When an In atom (bonded to 6 O at 2.13 to 2.36 Å) in amorphous indium gallium zinc oxide with an atomic ratio of In:Ga:Zn = 5:1:6 (defect-free, quenched sample 4) is calculated with r2SCAN with semicore states (remark: such values missed their lab check, which had only other elements; a learned potential made the glass), the ¹¹⁵In NQCC (C_Q) is 225 MHz.